Computed values

Formula, System, Method, Remark, log10 of the number of reactions per bond per second at 25 °C when equilibrated with the gas at 1 bar
TiSi2O6 in the amorphous state, "reaction Si-O + H2O → Si-OH + H-O of one molecule with one Si-O bond, attack on Si bonded to 4 O, cleaving one typical 1.61 Å bond to O that bridges 2 Si at 155°", transition-state theory on r²SCAN+rVV10, not checked against measurements; a learned potential made the glass; other bonds change too; may be several orders of magnitude too high; the search is unsure in glasses with a metal; no tunnelling or back reaction, -16.0
GeSe2 in the amorphous state, "reaction Se-Se + HBr → Se-Br + H-Se of one molecule with one Se-Se bond, at one 2.34 Å bond picked for a low transition state and for a low product, with the attacked Se bonded to 1 Se and 1 Ge, and the leaving Se to 1 Se and 1 Ge at an angle of 101° to the bond", transition-state theory on r²SCAN+rVV10, not checked against measurements; a learned potential made the glass; other bonds change too; may be several orders of magnitude too high; the highest of 2 saddles; counted from a lower form of the glass; no tunnelling or back reaction, -6.0
LaAlO3 in the amorphous state, "reaction Al-O + NH3 → Al-NH2 + H-O of one molecule with one Al-O bond, single typical site, bond length 1.79 Å, target Al coordination: 4 O, leaving O coordination: 2 Al and 1 La, angles to the bond at O: 93°, 126°", transition-state theory on r²SCAN+rVV10, not checked against measurements; a learned potential made the glass; other bonds change too; may be several orders of magnitude too high; the search is unsure in glasses with a metal; the attacked bond doesn't fully break; includes a lasting rearrangement of the glass; no tunnelling or back reaction, -32.0
"H-containing amorphous SiBCN (8 at.% H, simulated as Si28B24N54C8H10)", "reaction B-C + CH3OH → B-OCH3 + H-C of one molecule with one B-C bond, for cleavage of one typical 1.6 Å bond between the attacked B center with 2 N and 1 C ligands and a leaving C shared by 2 B and 2 Si at 92, 118 and 121 degrees to that bond", transition-state theory on r²SCAN+rVV10, not checked against measurements; the glass is a bond-switching model; other bonds change too; this glass's gap and easiest reactions may be those of defects; may be several orders of magnitude too high; no tunnelling or back reaction, -44.4